Simulation summary

stishovite (silicon(IV) oxide) (P42/mnm, No. 136), uniaxial strain ∥ [100]: -3%, transverse dimensions constant / DFT (r2SCAN) / E_strain 11.17 meV atom⁻¹ / longitudinal stress in uniaxial tension (+) or compression (−) -14.89 GPa
AgCuRu2 (Pmmm, No. 47), in the Ru2IrAg lattice / DFT (LDA) / DOS near E_F (about ±0.2 eV) 1.413 states/eV per atom / average v_F 2.747 10⁵ m/s
Hf2OZr2 (P-3m1, No. 164) / mBEEF / DOS near E_F (about ±0.2 eV) 0.703 states/eV per atom
ordered In0.5Ga0.5 (P4/mmm, No. 123), in the InSn lattice / AM05 / calculated band-gap energy 0.00 eV